{"compound": "BaBiGaO4", "space_group": "P21/m", "method": "DFT (r2SCAN)", "Pugh's ductility index (B/G)": 2.34, "longitudinal sound velocity vL [km s⁻¹]": 3.23, "transverse elastic wave velocity vt [km s⁻¹]": 1.68, "average speed of sound [km s⁻¹]": 1.88, "ΘD [K]": 214, "κph,min [W/m-K]": 0.53}
{"compound": "Mg2Ta2FeCoIr2", "space_group": "P-4m2", "method": "DFT (r2SCAN)", "minimum tantalum–iron bond distance d_min [Å]": 2.66, "minimum tantalum–iridium bond distance d_min [Å]": 2.66, "minimum magnesium–cobalt bond distance d_min [Å]": 2.67, "minimum magnesium–iridium bond distance d_min [Å]": 2.67}
{"compound": "Cr5Ir", "space_group": "P4/mmm", "method": "DFT (r2SCAN)", "C_abs/V of a small sphere in water (400–700 nm) [μm²/μm³]": 8.1, "C_abs/V of a small sphere in water (700–1350 nm) [μm²/μm³]": 2.6}
{"compound": "Y2Co3IrP4", "space_group": "P-4m2", "method": "DFT (r2SCAN)", "electronic density of states N(EF) with SO coupling [per eV per atom]": 0.30, "binding energy per atom relative to free atoms (SOC included) [eV/atom]": 5.23}